Al(CH3)F2_ads on molybdenum (321) by detailed balance with unit sticking on optB88-vdW//rev-vdW-DF2 (remark: the same calculation in rev-vdW-DF2 missed its lab check on binding energies) -> log10 of the rate constant for desorption in s⁻¹ at 200 °C -7.6, log10 of the rate constant for desorption in s⁻¹ at 300 °C -3.3, log10 of the rate constant for desorption in s⁻¹ at 400 °C -0.3
the gas-phase ligand exchange Rh(acac)(cod) + Zn(C2H5)2 → Rh(C2H5)(cod) + Zn(C2H5)(acac), acac: acetylacetonate, cod: 1,5-cyclooctadiene by transition-state theory with Eckart tunneling on r²SCAN-D4//ωB97X-D3(BJ) (remark: not checked against measurements; part of the path wasn't followed, so the barrier may be higher) -> log10 of the bimolecular rate constant in cm³/(molecule·s) at 100 °C (high-pressure limit) -17.9, log10 of the bimolecular rate constant in cm³/(molecule·s) at 200 °C (high-pressure limit) -17.6, log10 of the bimolecular rate constant in cm³/(molecule·s) at 300 °C (high-pressure limit) -17.4, log10 of the bimolecular rate constant in cm³/(molecule·s) at 400 °C (high-pressure limit) -17.2
MoBr4 on Si-terminated h-MoSi2(10-11) by r²SCAN+rVV10//rev-vdW-DF2 (remark: the same calculation in rev-vdW-DF2 missed its lab check; the surface itself rearranges) -> adsorption energy ΔE_ads (exothermic negative) -3.30 eV, ΔEf (vs. Mo(s), HBr(g), H2(g)) -4.53 eV
As on Ga's site with added H near the interface of Al2O3 on As-terminated In0.5Ga0.5As(001), distance from interface 1 8.3 Å, within In0.5Ga0.5As, upper (001) face ending in As and adjoining Al2O3 by DFT-HSE06 (remark: one site in one model; one charge is only metastable; the passivant doesn't stay bonded at the defect; this method missed its lab check) -> Et − Ev (+1/0), In0.5Ga0.5As 0.79 eV, Et − Ev (+1/-1), In0.5Ga0.5As 0.71 eV
TaCl3(O2CH)⁺ + Cl + 2e⁻ channel in electron ionization of gaseous TaCl4(O2CH) by PBE0-D3(BJ)//ωB97X-D3(BJ) (remark: not checked against measurements) -> thermochemical threshold at 0 K 10.83 eV
amorphous Al2O3 film surface with an areal OH density of 7.2/nm², reaction [C2H3O2]* + Hf(NMe2)4 → NMe2* + [C2H3O2]Hf(NMe2)3* (Hf(NMe2)4 = tetrakis(dimethylamido)hafnium) at a full inhibitor layer of acetic acid (bound by AcOH + OH* → C2H3O2* + H2O; 5.4 per nm²), less one molecule per cell,, in-plane cell area 1.11 nm² by r²SCAN+rVV10 (remark: not checked against measurements; one patch of a glass that a learned potential made; the reference layer relaxed to a lower form; the slab has a lower form) -> energy of the transition state with respect to the separated reactants 0.68 eV, activation barrier from the adsorbed state 1.74 eV
GaAs (F-43m) with Mg on 3.7% of the Ga sites (8.1×10²⁰ cm⁻³), periodic array of neutral dopants, at the undoped r2SCAN lattice, no spin-orbit coupling by TASK on r²SCAN geometries (remark: not checked against measurements) -> band velocity at the Fermi surface normalized to the undoped band's (corrected for the dopant array's band folding) 0.93, spectral weight of the unfolded band at the Fermi surface 93 %, site-projected band weight on Mg (Fermi surface) 0.7 %, pre-doping band weight on the replaced atom at EF 1.0 %
CsCl-type RhAl(110) / about 10 Å of melt-quenched TaN / CsCl-type RhAl(110) junction, lowest-energy of 3 small samples, layers listed bottom to top, close-packed rows parallel by RPBE (remark: the same calculation in r2SCAN missed its lab check; a learned potential made the glass) -> unrelaxed work of separation at the weakest rigid cut 2.14 J m⁻², relaxed work of separation at the weakest rigid cut 1.37 J m⁻², rigid work of separation (between the lower RhAl and the TaN) 2.14 J/m², rigid work of separation (between the TaN and the upper RhAl) 3.41 J/m²
aqueous oxidation of the Si-B bond of SiH2(OH)-BH3⁻ (a cluster model of boron-doped silicon) by H2O2, extra explicit H2O: 3, etchant: 1 mol/L, mechanism: one-step oxidation by DLPNO-CCSD(T)/CBS//B3LYP-D4 plus ωB97M-V/SMD solvation (remark: this method missed its lab check; B3LYP-D4 and ωB97M-V disagree, so the saddle may be misplaced) -> largest free energy barrier at 25 °C measured from the reactants or any preceding minimum 124.1 kJ mol⁻¹, log10 k (Eyring, per bond, k in s⁻¹, 25 °C, 1 M etchant) -8.9
amorphous InGaZnO4 quenched at 270 K/ps, In atom (bonded to 5 O at 2.07 to 2.34 Å), undefected host, quenched structure no. 8 by HSE06 on r²SCAN geometries (remark: such values missed their lab check, which had only other elements; a learned potential made the glass) -> ¹¹⁵In quadrupolar coupling constant C_Q 223 MHz
Se vacancy near the interface of amorphous HfO2 on monolayer WSe2, monolayer WSe2 side of interface 1, 1.6 Å in, site with 3 W neighbours by HSE06+D3(BJ) (remark: one site in one model; this method missed its lab check) -> vertical level above valence band of monolayer WSe2 (charge -1 to -2) 1.89 eV, ionic relaxation energy in charge state -2 after a vertical transition from charge state -1 0.23 eV, vertical level above valence band of monolayer WSe2 (charge -2 to -1) 1.40 eV, ionic relaxation energy in charge state -1 after a vertical transition from charge state -2 0.26 eV, offset ΔQ of the potential energy minima in the configuration coordinate diagram, -1/-2 3.5 amu^½ Å
transition state for gas-phase ligand exchange between BF3 and BCl3 to give BClF2 and BCl2F, S = 0 pathway, step 2 of 2 by ωB97X-D3(BJ) -> B–F distance (bond broken in the reaction) 1.67 Å, Mayer bond order of the B–F bond broken in the reaction 0.51, B–Cl distance (bond broken in the reaction) 2.13 Å, Mayer bond order of the B–Cl bond broken in the reaction 0.60, B–Cl distance (bond formed in the reaction) 1.90 Å, boron-chlorine bond order from Mayer analysis for the bond that the reaction forms 0.87
SiOCN (amorphous, 11 at% H, model formula Si40O40N18C10H14), reaction Si-N + H2O → Si-OH + H-N of one molecule with one Si-N bond, at one 1.73 Å bond picked for a low transition state, with the attacked Si bonded to 2 O, 1 N and 1 C, and the leaving N to 3 Si at angles of 107° and 135° to the bond, with the molecule beside it, before it reacts by r²SCAN+rVV10 (remark: the glass is a bond-switching model) -> atoms-in-molecules (AIM) charge on the Si undergoing attack 3.08 e, net Bader charge on the departing N -2.31 e, Bader charge on the O atom of the molecule -1.25 e, transferred-H Bader charge 0.62 e
the reaction CH3CHCH* → CH2CHCH* + H* on Al-terminated θ-CuAl2(001) by rev-vdW-DF2 (remark: not checked against measurements) -> ΔEr (each adsorbed species calculated separately) 0.57 eV
dissociation of adsorbed SiHCl into SiH* and Cl* on Si-terminated CoSi2(111) by RPBE//rev-vdW-DF2 (remark: the barrier may be too low, as DFT didn't follow the whole path) -> activation barrier relative to the adsorbed reactant 0.89 eV
H3PO4-induced Si–N bond rupture in SiH(NH2)2–NHSiH3 (a model compound for polysilazane or hydrogen-rich nitride) in aqueous media, 3 extra explicit H2O, [etchant] = 1 M, associative pathway by ωB97M-V/C-PCM//B3LYP-D4 (remark: this method missed its lab check; probably overstates the barrier, as another protonated group would leave first; ωB97M-V's Si-N barriers are far below those from measured etch rates) -> largest free energy barrier at 25 °C measured from the reactants or any preceding minimum 29.9 kJ mol⁻¹, log10 k (Eyring, per bond, k in s⁻¹, 25 °C, 1 M etchant) 7.5
scandium trialuminide (space group Pm-3m, cubic), sulfur trapped by the scandium vacancy, 4 Al and 1 Sc around the S atom, energy to form the vacancy counted, S2 gas as the S source, removed Sc placed in a pure Sc reservoir by PBEsol on rescaled r²SCAN geometries (remark: not checked against measurements) -> solution energy E_sol excluding zero-point energy 1.75 eV, dissolution energy with r2SCAN zero-point correction 1.77 eV
C dangling bond (backed by three Si) near the interface of nitrided SiO2 on 4H-SiC(11-20), 0.8 Å deep in the 4H-SiC, measured from interface 2 by DFT-HSE06 (remark: one site in one model; this method missed its lab check) -> C-13 A_iso for the atom with the most unpaired spin in the 0 charge state 99.2 MHz
zinc orthostannate (space group P4_122, tetragonal), Na in an interstitial position, under the most favourable growth conditions for the dopant, Δμ_Na = -1.57 eV relative to the elemental phase by r²SCAN with HSE06 band edges + a hydrogenic model with r²SCAN's band mass (remark: a lower state may be missing; not checked against measurements) -> defect formation energy ΔHD,q (q = 0, EF = EV) 2.25 eV
α-cristobalite SiO2(101) with 4.9 single silanols per nm², band of the symmetric C-H stretch of CH3 bonded to C (one mode per cell) at the reacting site after the step O-H* + Si(nPr)(OMe)3 → O-Si(nPr)(OMe)2* + MeOH, 1.6 nm² cell by r²SCAN+rVV10 (remark: not checked against measurements; the product may have lower forms) -> IR intensity per cell with the field normal to the surface 0.0 km/mol
a-Ga2O3, Ga atom (bonded to 5 O; 2.81 Å from the defect) at interstitial H (charge -1; as H on metal; nearest metals Ga at 1.6 Å, Ga at 1.9 Å, Ga at 2.8 Å, Ga at 2.9 Å and Ga at 2.9 Å) by DFT-r2SCAN (remark: such values missed their lab check; a learned potential made the glass; usually not the lowest form at this charge) -> ⁷¹Ga QCC (C_Q) 12.5 MHz, η (EFG) 0.27
Li2AgSn (space group F-43m, cubic) by r²SCAN + Boltzmann transport (remark: this method missed its lab check) -> intrinsic (phonon-limited) resistivity ρ at 295 K 8.99 micro-ohm cm, intrinsic (phonon-limited) resistivity ρ at 373 K 11.6 micro-ohm cm, intrinsic (phonon-limited) resistivity ρ at 673 K 21.5 micro-ohm cm
monoclinic HfO2 (space group P21/c), interstitial C, net spin 0 μB at charge 0 and 1 μB at charge -1, in a metastable form at charge -1 by DD-r²SCAN (remark: a lower electronic state was found; one charge is never the lowest (negative U); the host also self-traps holes; such values missed their lab check) -> vertical emission energy for radiative hole capture at charge state -1 2.82 eV, vertical photoionisation energy for hole release from charge state 0 6.57 eV
amorphous In-Ga-Zn-O (In:Ga:Zn = 4:2:3), metal with a share of the trapped electrons at interstitial H (charge -1; with two electrons trapped on metals) by HSE06 ΔSCF on r²SCAN geometries (remark: not checked against measurements; a learned potential made the glass; without the cell's charged background, about 0.2 eV higher per unit of positive charge; some sites include a lasting rearrangement of the glass; most sites are probably less stable than at charge +1) -> Ga 2p XPS binding-energy shift from the element's average in the defect-free film (mean over 4 Ga-occupied sites) -0.38 eV, Ga 2p XPS binding-energy shift from the element's average in the defect-free film (lowest of 4 sites occupied by Ga) -0.58 eV, highest gallium 2p binding-energy shift among the 4 sites occupied by gallium, with that element's mean in the defect-free film taken as zero -0.17 eV